Computed values

| Compound | System | Theory | Remark | Result |
|---|---|---|---|---|
| amorphous SiO$_{2}$ with 4.1 OH/nm² | reaction O-H* + (O)2InMe* → (O)3In* + CH4 (later ligand exchange; following O-H* + InMe3 → O-InMe2* + CH4 and then O-H* + O-InMe2* → (O)2InMe* + CH4; the grafted In is bonded to two O of the surface), 1.45 nm² cell | rev-vdW-DF2//r²SCAN+rVV10 | r2SCAN+rVV10 missed its lab check on barriers; may be largely strain; one patch of a glass that a learned potential made | energy barrier measured from the start of the path 1.39 eV; energetic span δE, max(E$_{j}$ − E$_{i}$) with state j after state i, desorption included 1.43 eV |
| otherwise H-covered Si(001)-2×1 with rebonded SB steps | reaction H2O(g) → OH* + H* (dissociative adsorption) at the two atoms of the upper terrace's last dimer (bare Si and bare Si), 4.73 nm² cell | r²SCAN+rVV10 | this method missed its lab check on barriers | transition-state energy relative to the adsorbed state 0.16 eV; ΔE‡ measured from the infinitely separated reactants -0.49 eV; backward reaction barrier 2.22 eV |
| bare W(110) | reaction HCOOH → O2CH* + H* (by O-H scission), 1.13 nm² cell | r²SCAN+rVV10 | this method missed its lab check on barriers | ΔE‡ (from the adsorbed state) 0.68 eV; transition-state level, with the zero of energy at the separated reactants -1.42 eV |
| H-terminated Si$_{0.5}$Ge$_{0.5}$(100)-(2×1) surface with one H per dimer atom | etch step (*Si)SiF3 + HF(g) → *SiH + SiF4(g) (HF breaking the last Si-Si back bond; once the site has reacted with 2 HF), at a site where one Si atom starts bonded to F at 1.58, F at 1.59, F at 1.59, Si at 2.33 Å, 1.22 nm² cell | rev-vdW-DF2//r²SCAN+rVV10 | r2SCAN+rVV10 missed its lab check on barriers; one random arrangement of the alloy | ΔE‡ relative to the adsorbed state 1.50 eV; relative energy of the transition state, with the separated reactants as zero 1.24 eV; E$_{a}$,rev (from the adsorbed products) 2.89 eV |